Calculated properties

DFT-r2SCAN run on AlZn3Li2 in R-3m, rhombohedral finished: resistivity ρ at 300 K = 11.9 μΩ cm
CHGNet 0.3.0 (machine-learned potential) run on TlLiCl2 in Cmcm, orthorhombic, +1.5% biaxial strain in the (010) plane finished: cell volume per atom = 27.2 Å^3/atom
SevenNet-l3i5+D3(BJ) (machine-learned potential) run on BiAgOSe in P4/nmm, tetragonal, +3% biaxial strain in the (110) plane finished: lowest zone-center optical phonon frequency (negative if imaginary) = 19.97 cm^-1
DFT-PBEsol run on Sc3YGe4 in Cm, monoclinic finished: calculated band-gap energy = 0.00 eV